DFT results

r²SCAN gives orthorhombic BaAg6Zn6 (#71) an ε2^inter(3 eV) of 6.9 and an ε2^inter(5 eV) of 4.5.
r²SCAN predicts that monoclinic Sc2Pt2GaAl3 (#8) has an ε2^inter(0.5 eV) of 39, an ε2^inter(0.75 eV) of 30, an ε2^inter(1 eV) of 24, an ε2^inter(1.25 eV) of 24, an ε2^inter(1.5 eV) of 31 and an ε2^inter(2 eV) of 19.
r²SCAN predicts that La2ZnSn (Fm-3m) has an ε2^inter(3 eV) of 11 and an ε2^inter(5 eV) of 7.8.
r2SCAN+rVV10 predicts that monoclinic Ba2PdP2 (#12) has an ε2^inter(0.5 eV) of 18, an ε2^inter(0.75 eV) of 11, an ε2^inter(1 eV) of 14, an ε2^inter(1.25 eV) of 7.0, an ε2^inter(1.5 eV) of 7.7 and an ε2^inter(2 eV) of 8.0.
r²SCAN gives hexagonal Ca2Au6Si3 (#189) an ε2^inter(3 eV) of 6.6 and an ε2^inter(5 eV) of 6.5.
r²SCAN gives CaHf2Rh3 (P4/mmm) an ε2^inter(0.5 eV) of 63, an ε2^inter(0.75 eV) of 44, an ε2^inter(1 eV) of 30, an ε2^inter(1.25 eV) of 22, an ε2^inter(1.5 eV) of 17 and an ε2^inter(2 eV) of 9.8.
r2SCAN+rVV10 predicts that Y9C4OI8 (Pmmn) has an ε2^inter(0.5 eV) of 0.79, an ε2^inter(0.75 eV) of 3.5, an ε2^inter(1 eV) of 1.7, an ε2^inter(1.25 eV) of 0.25, an ε2^inter(1.5 eV) of 0.55 and an ε2^inter(2 eV) of 2.2.
r²SCAN gives Sc3Ru (Pnma) an ε2^inter(3 eV) of 17 and an ε2^inter(5 eV) of 6.1.
r2SCAN+rVV10 predicts that Ba2AuAt (R-3m) has an ε2^inter(3 eV) of 1.6 and an ε2^inter(5 eV) of 6.2.
r²SCAN predicts that orthorhombic Rh5Ir (#38) has an ε2^inter(3 eV) of 21 and an ε2^inter(5 eV) of 5.3.
r²SCAN predicts that tetragonal SrAg6Zn2 (#123) has an ε2^inter(0.5 eV) of 154, an ε2^inter(0.75 eV) of 61, an ε2^inter(1 eV) of 40, an ε2^inter(1.25 eV) of 21, an ε2^inter(1.5 eV) of 15 and an ε2^inter(2 eV) of 7.3.
r²SCAN gives HfTiPd4Al2 (P-6m2) an ε2^inter(0.5 eV) of 23, an ε2^inter(0.75 eV) of 28, an ε2^inter(1 eV) of 21, an ε2^inter(1.25 eV) of 16, an ε2^inter(1.5 eV) of 22 and an ε2^inter(2 eV) of 19.